| Formula | Space group | System | Functional | Remark | Result |
|---|---|---|---|---|---|
| zirconia | P42/nmc | Cr at an interstitial site, Δμ_i = 0 for all elements, relative to the elemental phases | hybrid DFT (HSE06) | a lower state may be missing; a hybrid suits this metal reservoir poorly; not checked against measurements | formation energy with the Fermi level at midgap -0.02 eV |
| gaseous n-C4H10 | - | name: butane | G0W0@ωB97X-D3(BJ)//ωB97X-D3(BJ) | not checked against measurements | binding energy of occupied level 10 counted down from the HOMO, degenerate levels counted once 20.9 eV; binding energy of occupied level 11 counted down from the HOMO, degenerate levels counted once 23.5 eV; binding energy of occupied level 12 counted down from the HOMO, degenerate levels counted once 25.3 eV |
| Ta(CH3)3Cl2* dissociation to Ta(CH2)(CH3)2Cl2* + H* over Al-precovered, Al-terminated Al3Ta(110) (17.2 adatoms/nm²) | - | in-plane cell area 1.4 nm² | r²SCAN+rVV10//rev-vdW-DF2 | the same calculation in rev-vdW-DF2 missed its lab check on clean surfaces' barriers; the barrier may be too high, as the path starts above the reactants' lowest state; a lower path, on which other bonds change too, may exist; it binds differently on the clean surface | transition-state energy relative to that on the clean surface, both referenced to the gas phase 0.92 eV |
| antipolar o-ZrO2 (Pbca) with 6.25% of cation sites occupied by Sc and 6.25% by V | - | fully relaxed, single Zr28Sc2V2O64 SQS | r²SCAN+rVV10 | - | mean Sc charge state from Bader partitioning, positive for electron loss 2.13 e; mean Zr charge state from Bader partitioning, positive for electron loss 2.69 e; mean V charge state from Bader partitioning, positive for electron loss 2.35 e; mean O charge state from Bader partitioning, positive for electron loss -1.31 e |
| isolated Pt atom on a MoS2 monolayer under 3% in-plane biaxial tensile strain | - | - | r²SCAN+rVV10 | - | d_min(adatom–S) at the saddle point of the lowest-energy hopping path 2.21 angstrom; Δz from the clean surface's topmost atom, at the saddle point of the hop with the lowest activation energy 1.19 angstrom; Bader charge at the saddle point of the lowest-barrier hop 0.11 e; absolute Hirshfeld spin moment of the adatom at the saddle point of the easiest hop 0.00 μB |
| beta-silicon nitride | P63/m | substitutional Se on the N site, charge +2, spin 1/2, on the N site with 3 Si at a mean 1.73 Å, about C3h symmetry, nucleus: Se with 3 Si at 2.25 Å, part of the defect and with the most spin | DD-PBE0 on HSE06 geometries | - | integrated spin magnetization in the atom's Voronoi volume 0.533 electrons |
| organosilicate glass (SiCOH) with CH2 as a quarter of its bridges (modelled as Si32C16O48H32) | - | reaction Si-O + H2S → Si-SH + H-O of one molecule with one Si-O bond, at one 1.63 Å bond picked as typical, with the attacked Si bonded to 4 O, and the leaving O to 2 Si at an angle of 144° to the bond | r²SCAN+rVV10 | the glass is a bond-switching model | ZPE(pre-reaction complex) − ZPE(free molecule) − ZPE(empty glass) 0.03 eV; zero-point energy correction to the transition-state energy relative to the free gas and the empty glass 0.12 eV; ZPE(products) − ZPE(free reactant molecule) − ZPE(empty glass) 0.13 eV |
| pre-reaction complex of the gas-phase ligand exchange Sc(C2H5)Cl2 + Zn(C2H5)2 → Sc(C2H5)2Cl + Zn(C2H5)Cl | - | 2S+1 = 1 | r²SCAN-D4//ωB97X-D3(BJ) | not checked against measurements | ΔH_298 with respect to the isolated reactants -125.1 kJ/mol |
| H-passivated diamond(111) surface, with every outermost C atom capped by one H | - | ordered monolayer of the alkyne C14H26 (C-H* + R-C≡CH → C-CH=CHR*, R = dodecyl), molecular coverage 3.65 nm⁻², 1 per periodic cell | optB88-vdW on rev-vdW-DF2 geometries | this kind of calculation missed its lab check; such changes were mostly too negative | ΔWF upon coating (vacuum-level offset, band bending not included) -0.45 eV |
| H-covered GaP(001)-2×2 | - | neutral Bi atom on P's site, one H on each dimer, 1.18 nm² cell | RPBE//r²SCAN+rVV10 | r2SCAN+rVV10 missed its lab check | segregation energy from the ninth atomic layer to the top atomic layer (a threefold site next to one anion) (negative if favourable) -1.61 eV; subsurface segregation energy from the ninth to the third atomic plane (negative if favourable) -0.67 eV; segregation energy from the ninth to the fifth atomic layer (negative if favourable) -0.06 eV; subsurface segregation energy from the ninth to the seventh atomic plane (negative if favourable) -0.12 eV |
| α-cristobalite SiO2(101) slab terminated by 4.9 single Si–OH groups per nm² of surface | - | etch step (*O)3SiF + H2O(g) → (*O)2SiF(OH) + *OH (H2O breaking the Si-O back bond; biaxially strained by +4%), simulation cell of 1.76 nm² | RPBE//r²SCAN+rVV10 | r2SCAN+rVV10 missed its lab check on barriers; a higher saddle may lie on the way; the reference surface relaxed to a lower form | E_a (from the adsorbed state) 1.82 eV; ΔE‡ measured from the separated reactants 1.42 eV; ΔE‡_rev 0.72 eV |
| sodium chloride | Fm-3m | (111)[11-2] shear loading, all other σ_ij = 0 | DFT (r2SCAN) | - | volume strain ε_V under 21% applied shear strain 4.0 %; volume strain ε_V under 24.5% applied shear strain 5.4 % |
| antipolar orthorhombic (Pbca) Hf0.5Zr0.5O2 with Mg on 6.25% of the cation sites and compensating vacancies on 3.12% of the O sites | - | clamped to the polar phase's (001) plane at -2% biaxial strain, in its own lowest orientation, one quasi-random Hf15Zr15Mg2O62 cell | r²SCAN+rVV10 | not checked against measurements | short lattice constant of the pseudocubic cell 4.944 angstrom; middle pseudocubic lattice parameter 5.116 angstrom; longest pseudocubic lattice constant 5.221 angstrom |
| a-HfAl2O5 | - | one H2 molecule, diffusion bottleneck in a single cell, its center 1.61 Å from the closest atom of the guest-free glass, closest contact d(H–O) = 1.74 Å | r²SCAN+rVV10 | not checked against measurements; a learned potential made the glass; bonds of the glass change; for the intact gas, which may also react with the glass; one of the path's saddles is unconfirmed, so the barrier may be too low | percolation barrier for permeation through the glass, measured from the free gas 2.25 eV; energy barrier for diffusion along the easiest path through the glass (highest point minus lowest-energy site) 2.02 eV; permeation-barrier zero-point correction ΔE_ZPE 0.21 eV |
| EtCp adsorbed on Al-terminated NiAl(100) | - | - | RPBE//rev-vdW-DF2 | the same calculation in rev-vdW-DF2 missed its lab check | formation energy with CH4(g) and H2(g) as reference states 6.82 eV |
| amorphous InGaZnO_x (In/Ga/Zn molar ratio 1/4/1) | - | O atom (bonded to 3 Ga; 2.78 Å from the defect) at an O vacancy (charge 0; the missing O was bonded to 3 Ga; nearest metals Ga at 1.5 Å, Ga at 1.6 Å, Ga at 2.6 Å, Ga at 3.5 Å and Zn at 3.5 Å) | HSE06 on r²SCAN geometries | such values missed their lab check; a learned potential made the glass | oxygen-17 quadrupolar coupling C_Q 6.16 MHz |
| NiSi | Pnma | As-H pair (As on Si's site and interstitial H), MnP type structure, 96-site supercell, 3.39 Å apart, sharing no host neighbours, H beside 3 Ni and 2 Si | RPBE on rescaled r²SCAN geometries | not checked against measurements | E_bind (> 0 attractive, < 0 repulsive) -0.017 eV |
| elementary step N2H4* → NH2NH* + H* on the Rh(111) surface precovered by 2.5 Me-amd nm⁻² | - | 1.57 nm² cell, Me-amd: N,N'-dimethylacetamidinate | RPBE//rev-vdW-DF2 | - | reaction barrier measured from the adsorbed reactant 0.96 eV; reverse reaction barrier with respect to separately adsorbed products 1.05 eV |
| bixbyite indium oxide | - | W–vacancy complex (W_In–V_In), charge +1, spin 1/2, on the In site with 6 O at a mean 2.18 Å and the In site with 6 O at a mean 2.19 Å, about C1 symmetry, nucleus: In with 6 O at 2.13 to 2.22 Å, 4.15 Å from the atom with the most spin | hybrid DFT (HSE06) | this charge is never the stable one | ¹¹⁵In nuclear quadrupole coupling constant 166 MHz; quadrupolar asymmetry parameter η_Q 0.51; integrated spin magnetization in the atom's Voronoi volume 0.000 electrons; s-orbital spin population in the atom's PAW sphere -0.001 electrons; atomic d spin population ρ_d (PAW sphere) 0.001 electrons |
| α-Al2O3 | R-3c | C on Al's site next to Zn on Al's site, charge -1, spin 1/2, about C1 symmetry, nucleus: Al with 6 O at 1.75 to 2.06 Å, 3.1 Å from the atom with the most spin | DD-PBE0 on HSE06 geometries | - | ²⁷Al nuclear quadrupole coupling constant (NQCC) -7.99 MHz; integrated spin magnetization in the atom's Voronoi volume 0.009 electrons |
| HZO | Pc | Mg–H complex (Mg_Hf–H_i), total spin moment of 1 μB in the 0 charge state and 0 μB in the -1 charge state, with a metastable structure in the -1 charge state | hybrid DFT (HSE06) | one charge is never the lowest (negative U); such energies were too low in their lab check | vertical photoluminescence energy for electron capture at charge 0 3.21 eV |
| atomic B on the Si-terminated hexagonal MoSi2(10-11) surface | - | B coverage 1.4 atoms/nm², lowest-energy site | rev-vdW-DF2 | - | max. host atom displacement 0.62 angstrom; energy cost of distorting the host lattice 0.75 eV |
| isolated molybdenum adatom on the (111) surface of gold subjected to 3% tensile biaxial strain | - | - | transition-state theory on PBEsol with r²SCAN+rVV10's prefactor | not checked against measurements; the adatom is only metastable, as it can enter the surface; the adatom is metastable, as it's lower once it enters or rearranges the surface; functionals disagree on its spin; only a scale, as the barrier is under 3 kT | site-to-site jump frequency per path along the easiest direction at 250 °C 1.8e+11 s⁻¹; site-to-site jump frequency per path along the easiest direction at 400 °C 3.2e+11 s⁻¹ |
| HCHO* dissociation to HCO* + H* on CO/Mo(110) with 12.5 CO species/nm² | - | in-plane cell area 1.12 nm² | RPBE//rev-vdW-DF2 | the barrier may be too high, as the path starts above the reactants' lowest state; any barrier to entering the layer is left out | apparent activation energy relative to the gas-phase reactant 1.28 eV |